The (010) surface of CaMoO3 (Pnma) was studied in r2SCAN meta-GGA, where its surface energy equals 1.3 J m-2. Cr8Ru16CuAl7 (Fm-3m, #225) was studied in r2SCAN meta-GGA, where its ΔHf equals -0.3 eV atom⁻¹. Fe2PdS4 (Imma) was studied in r2SCAN+rVV10, where its ΔHf equals -0.5 eV atom⁻¹. K3CaY3Te7 (P3m1, #156) was studied in r2SCAN meta-GGA, where its ΔHf equals -1.7 eV atom⁻¹. Within HSE06 hybrid DFT, CaMgMo2N4 (P-3m1) is found to have a computed electronic band gap of 0.8 eV. Within r2SCAN meta-GGA, vanadium dioxyfluoride (VO2F) (P3_1, #144) is found to have a ρ of 3.52 g/cm³ and a cohesive energy per atom of 5.45 eV atom⁻¹. The (111) surface of CeCoB4 (P4/mmm) was studied in r2SCAN meta-GGA, where its work function equals 3.9 eV. Within r2SCAN+U, RuV2O6 (P2_1, #4) is found to have an atomic volume of 10 Å³ per atom.